First-principles data

compound; symmetry; case; theory; remark; ΔE_sub [eV]
Ta2W5MoN8; P1; Cl-on-N substitution (ClN) (site 8 of 8), sublattice concentration 1/16; r2SCAN+SOC; doubtful: it includes the strain energy of another functional's geometry; 4.95
Ta3AlC2 MAX phase; -; Si-on-C substitution (SiC), sublattice concentration 1/16; r2SCAN+SOC; doubtful: it includes the strain energy of another functional's geometry; 4.31